Simulation summary

r²SCAN+D3(BJ)-ATM gives an antimony atom occupying a magnesium lattice site (SbMg) in Ba2 H6 Mg1 [#225] (1/8 substitution) a net spin moment of the cell of 1 μB and a largest spin moment on one atom of 0.073 μB.

r²SCAN+D3(BJ) gives a scandium atom occupying a strontium lattice site (ScSr) in cesium strontium trifluoride [#221] (1/8 substitution) (remark: doubtful: the moment doesn't fit the electron count, so bands are partly filled on this k-mesh) a net spin moment of the cell of 0.741 μB and a largest spin moment on one atom of 0.501 μB.

LDA predicts that a neutral Se-on-P antisite in Zn4P6N12Se [I-43m] (46-atom cell) has a net spin moment of the cell of 1 μB and a largest spin moment on one atom of 0.199 μB.

r²SCAN+D3(BJ) gives Au substituting for Mg in ilmenite-type MgGeO3 [R-3] (1 in 8) a net spin moment of the cell of 1 μB and a largest spin moment on one atom of 0.501 μB.

HSE06 gives a chlorine atom occupying a fluorine lattice site (ClF) (site 1 of 2) in CaIrO3-type NaCoF3 (1/18 substitution) a net spin moment of the cell of 18 μB and a largest spin moment on one atom of 2.738 μB.

r²SCAN gives a rubidium atom occupying a strontium lattice site (RbSr) (5-fold site) in O7 Sn2 Sr3 [#63] (1/6 substitution) a net spin moment of the cell of 1 μB and a largest spin moment on one atom of 0.145 μB.

LDA predicts that a rhodium atom occupying a hafnium lattice site (RhHf) in hafnium trisulphide [#11] (1/8 substitution) (remark: doubtful: the moment doesn't fit the electron count, so bands are partly filled on this k-mesh) has a net spin moment of the cell of 0.731 μB and a largest spin moment on one atom of 0.138 μB.

mBJ predicts that a neutral boron-site vacancy (VB) in Ag1 B1 Ge1 O4 [#82] (28 atoms/cell) has a net spin moment of the cell of 3 μB and a largest spin moment on one atom of 0.400 μB.

GGA-PBEsol gives a nitrogen atom occupying an oxygen lattice site (NO) (site 3 of 4) in O8 Si3 Ti1 [#143] (1/24 substitution) a net spin moment of the cell of 1 μB and a largest spin moment on one atom of 0.549 μB.

r²SCAN+rVV10 gives a cadmium atom occupying an indium lattice site (CdIn) in Al5 As4 In1 P2 [#6] (1/4 substitution) (remark: doubtful: the moment doesn't fit the electron count, so bands are partly filled on this k-mesh) a net spin moment of the cell of 0.750 μB and a largest spin moment on one atom of 0.102 μB.

mBEEF gives a gallium atom occupying a zinc lattice site (GaZn) (4-fold site) in La1 N3 Zn3 [#194] (1/18 substitution) (remark: doubtful) a net spin moment of the cell of 0.500 μB and a largest spin moment on one atom of 0.078 μB.

GGA-PBEsol gives a hafnium atom occupying a strontium lattice site (HfSr) in tetragonal strontium molybdate(VI) (1/4 substitution) (remark: doubtful: it relaxed to a cell whose proportions differ from the given one's by over 8%) a net spin moment of the cell of 0.798 μB and a largest spin moment on one atom of 0.567 μB.

LDA predicts that a neutral sulfur antisite on the lead site (SPb) (site 4 of 4) in Pb7 S8 Sn1 [#123] (32 atoms/cell) (remark: doubtful: the cell's symmetry or starting geometry may have kept it from a lower structure) has a net spin moment of the cell of 0.000 μB and a largest spin moment on one atom of 0.000 μB.

HSE06 predicts that a neutral silver antisite on the potassium site (Ag_K) in Ag1 Cl6 K2 V1 [#164] (30 atoms/cell) has a net spin moment of the cell of 6 μB and a largest spin moment on one atom of 1.842 μB.

GGA-PBEsol gives a tungsten atom occupying a zinc lattice site (WZn) in spinel zinc gallium oxide (1/4 substitution) (remark: doubtful: the moment doesn't fit the electron count, so bands are partly filled on this k-mesh) a net spin moment of the cell of 3.208 μB and a largest spin moment on one atom of 1.450 μB.

MS0 predicts that a sodium atom occupying a magnesium lattice site (NaMg) (site 1 of 3) in Mg3 O4 Zn1 [#8] (1/12 substitution) has a net spin moment of the cell of 0.999 μB and a largest spin moment on one atom of 0.262 μB.

rVV10 predicts that a vanadium atom occupying a molybdenum lattice site in α-molybdic anhydride [#62] (with 12.5% vanadium) (remark: doubtful: the moment doesn't fit the electron count, so bands are partly filled on this k-mesh) has a net spin moment of the cell of 0.733 μB and a largest spin moment on one atom of 0.256 μB.

r²SCAN gives a niobium atom occupying a tin lattice site (NbSn) in stannite Cu2HgSnSe4 (1/4 substitution) (remark: doubtful: the moment doesn't fit the electron count, so bands are partly filled on this k-mesh) a net spin moment of the cell of 0.557 μB and a largest spin moment on one atom of 0.366 μB.

rMS-RPBEl gives an indium atom occupying a zinc lattice site (InZn) in stannite copper zinc silicon selenide (1/4 substitution) (remark: doubtful) a net spin moment of the cell of 0.185 μB and a largest spin moment on one atom of 0.049 μB.

SOGGA gives a neutral ruthenium antisite on the copper site (RuCu) in Co1 Cu1 Ru2 [#187] (36 atoms/cell) (remark: doubtful) a net spin moment of the cell of 8.403 μB.

r²SCAN+D3(BJ) gives a chlorine atom occupying a fluorine lattice site (ClF) (site 2 of 6) in Ba1 F12 Rh2 [#2] (1/24 substitution) a net spin moment of the cell of 8 μB and a largest spin moment on one atom of 1.056 μB.

TASK predicts that an arsenic atom occupying a sulfur lattice site (AsS) (next to 2 S) in Na1 S3 Tl1 [#8] (1/18 substitution) has a net spin moment of the cell of 1.001 μB and a largest spin moment on one atom of 0.300 μB.

GGA-PBEsol predicts that a strontium atom occupying a bismuth lattice site (SrBi) in rhombohedral bismuth iron oxide [#161] (1/8 substitution) (remark: doubtful: the cell isn't fully relaxed) has a net spin moment of the cell of 3 μB and a largest spin moment on one atom of 3.494 μB.

HSE06 predicts that a lead atom occupying an indium lattice site (PbIn) in As3 Ga5 In1 P3 [#156] (1/4 substitution) (remark: doubtful) has a net spin moment of the cell of 0.000 μB and a largest spin moment on one atom of 0.000 μB.

r²SCAN predicts that the neutral rubidium self-interstitial (Rb_i) in As1 Eu1 Rb1 S3 [#14] (24 atoms/cell) has a net spin moment of the cell of 27 μB and a largest spin moment on one atom of 6.777 μB.

HSE12s gives a phosphorus atom occupying a zinc lattice site (P_Zn) in tetragonal ZnV2O4 (1/4 substitution) (remark: not the ground state) a net spin moment of the cell of 17 μB and a largest spin moment on one atom of 2.278 μB.

r²SCAN predicts that a neutral tin antisite on the cadmium site (SnCd) in Cd1 K2 Sn1 [#63] (32 atoms/cell) (remark: doubtful: the moment doesn't fit the electron count, so bands are partly filled on this k-mesh) has a net spin moment of the cell of 1.246 μB and a largest spin moment on one atom of 0.178 μB.

LAK predicts that a phosphorus atom occupying a sulfur lattice site (PS) (site 1 of 2) in Ga8 S2 Se5 Te1 [#1] (1/4 substitution) (remark: doubtful: the moment doesn't fit the electron count, so bands are partly filled on this k-mesh) has a net spin moment of the cell of 0.556 μB and a largest spin moment on one atom of 0.073 μB.

WC gives a barium atom occupying a rubidium lattice site (BaRb) in As2 Cs3 Cu2 Rb1 [#6] (1/4 substitution) (remark: doubtful) a net spin moment of the cell of 0.003 μB and a largest spin moment on one atom of 0.001 μB.

r²SCAN gives an indium atom occupying a tungsten lattice site (InW) (6-fold site) in a sheet of S1 Te1 W1 (1/12 substitution) a net spin moment of the cell of 1 μB and a largest spin moment on one atom of 0.214 μB.

WC gives a neutral zinc-site vacancy (VZn) in Cu1 F5 Zn1 [#15] (28 atoms/cell) (remark: not the ground state; doubtful: the moment doesn't fit the electron count, so bands are partly filled on this k-mesh) a net spin moment of the cell of 0.566 μB and a largest spin moment on one atom of 0.156 μB.

r²SCAN predicts that a rhodium atom occupying a silicon lattice site (RhSi) in zirconium(IV) silicate [#141] (with 12.5% rhodium) has a net spin moment of the cell of 1 μB and a largest spin moment on one atom of 0.510 μB.